Calculations on a Ga dopant on a Si site (GaSi) (site 4 of 6) in ordered Sn0.25Ge0.375Si0.375 (space group P1) (1-in-12 replacement) with PET-OMat-S (machine-learned potential) yield a substitution energy of -0.20 eV.
With PBE+D3(BJ), we obtain for As2SSe2 (space group Cm) a lowest optical phonon at the zone centre (negative if imaginary) of 55.25 cm⁻¹.